First-principles data

* SnTiNb2S8 in P-1: vdW-DF2 (remark: doubtful: the cell and its end members may not have kept one structure) energy of mixing from NbSnS4 and NbTiS4 in the C2/m structure 18.89 meV/atom